{"formula": "diffusion of the Ni vacancy along the Σ5 (310)[001] symmetric tilt grain boundary in fluorite NiSi2", "xc": "DFT (PBEsol)", "remark": "not checked against measurements", "segregation energy from the same defect in bulk NiSi2 (negative if bound) [eV]": -0.88}
{"formula": "diffusion of the interstitial H along the coincidence interface of Si-terminated NiSi2(111) with O-terminated α-quartz SiO2(0001)", "case": "domain-matched at 7:4 surface unit cells, 19.1° twist, SiO₂ carrying strains of 2.4% and 2.4%", "xc": "DFT (PBEsol)", "remark": "the same calculation in r2SCAN missed its lab check; an idealized interface; may depend on the cell's width; some host atoms leave their sites in the lowest form", "segregation energy from the same defect in bulk NiSi2 (negative if bound) [eV]": -1.62}